First-principles data

| Compound | Symmetry | Theory | Calculated minimum direct energy gap [eV] |
|---|---|---|---|
| tetragonal Li2PbHgTe4 | I-42m | DFT-HSE06 | 0.61 |
| Rb2Cu3O4 | C2/m | r2SCAN+U+rVV10 | 0.65 |